DFT results

r2SCAN+rVV10 with HSE06 band edges run on cristobalite-like GeSe2 [#122], tin substitutional on selenium, Δμi = 0 for all elements, relative to the elemental phases (remark: not converged with the cell's size; not checked against measurements) finished: E_form (EF at midgap) = 1.16 eV, most stable charge state with the Fermi level at midgap = 0.00 e